| Crystal | Symmetry | Functional | Remark | Formation energy [eV/atom] | observed |
|---|---|---|---|---|---|
| rubidium sodium gold arsenide Rb3NaAu2As2 | Pm | r²SCAN+D3(BJ) | doubtful: it includes the strain energy of another functional's geometry | -0.56 | - |
| Y3ScGa4 | Im-3m | PET-OMAD-S (machine-learned potential) | - | -0.63 | - |
| NbO (niobium monoxide) | P4/nmm | r²SCAN+rVV10 | doubtful: it includes the strain energy of another functional's geometry | -1.90 | NbO (defect NaCl type, Pm-3m): formation enthalpy = -406 kJ/mol |
| Co-Al compound Co2Al | P63/mmc | MACE-MPA-0 (machine-learned potential) | - | -0.23 | - |